{"compound": "α-aluminium oxide", "space_group": "R-3c", "system": "Mg_Al defect, charge 0, spin 1/2, about C1 symmetry, nucleus: O with 3 Al at 1.87 to 2.05 Å and 1 Mg at 2.34 Å, with the most spin", "method": "HSE", "local p-channel spin population (PAW-sphere projection) [electrons]": 0.576}
{"compound": "monoclinic hafnium dioxide", "system": "Hᵢ–F_O center, charge -1, spin 1/2, on the O site with 3 Hf at a mean 2.08 Å, about C1 symmetry, nucleus: O with 3 Hf at 2.01 to 2.11 Å, 3.53 Å from the atom with the most spin", "method": "HSE", "remark": "this charge is never the stable one", "local p-channel spin population (PAW-sphere projection) [electrons]": 0.013}
{"compound": "wurtzite ZnO", "space_group": "P63mc", "system": "N on O's site next to a vacancy of O, charge 0, spin 1/2, about Cs symmetry, nucleus: O with 4 Zn at 1.97 to 1.99 Å, 3.78 Å from the atom with the most spin", "method": "HSE", "remark": "this charge is never the stable one", "local p-channel spin population (PAW-sphere projection) [electrons]": 0.020}
{"compound": "InGaZnO4", "space_group": "P2/m", "system": "Mn on Ga's site, Ga and Zn ordered in rows, charge 0, spin 2, about Cs symmetry, nucleus: O with 2 Zn at 1.96 Å, 1 Mn at 1.97 Å and 1 Ga at 2.08 Å, 1.97 Å from the atom with the most spin", "method": "HSE", "local p-channel spin population (PAW-sphere projection) [electrons]": 0.039}